Simulation summary

Calculations on interstitial N in YWN3 [#11] with DD-RSH-CAM (remark: further charges may be stable) yield a transition level above valence band (+3/+1) of 1.30 eV, a transition level below conduction band (+3/+1) of 1.46 eV, a transition level above valence band (+1/0) of 1.54 eV, a transition level below conduction band (+1/0) of 1.22 eV, a transition level above valence band (0/-1) of 1.65 eV and a transition level below conduction band (0/-1) of 1.11 eV.